Calculated properties

A surface Hf atom (bonded to 3 F and 3 O, and to Cl of the adsorbate; 2.6 Å below the adsorbate-free surface's top heavy atom) beside intact adsorbed TiCl4 on amorphous HfO2 bearing 6.7 fluorine atoms per square nanometer (at a coverage of 0.84/nm²) was studied in r²SCAN ΔSCF on r²SCAN+rVV10 geometries (remark: its lab check passed, but had no case like this; one small patch, and a learned potential made the glass; the surface is metastable, as it has a lower form; its calibration, in a metal, may not carry over; a bond of the surface opens; less sure for a transition metal in a compound), where its Hf 4f7/2 core ionization energy (relative to the vacuum level of the surface with no adsorbate, calibrated using one experimental peak) equals 22.25 eV.